Calculated properties

At the HSE06 level, a Cd-on-Ga substitution neighboring a P-on-N substitution in wurtzite GaN in P6₃mc (charge 0, spin 1/2, about Cs symmetry, nucleus: Ga with 3 N at 1.92 to 1.94 Å and 1 P at 2.22 Å, 2.22 Å from the atom with the most spin, mean of 2 alike) (remark: the isotropic part lacks core polarization) shows a gallium-69 contact hyperfine constant of -52.9 MHz and an axial hyperfine coupling constant b of ⁶⁹Ga (with A∥ = a + 2b) of 1.66 MHz.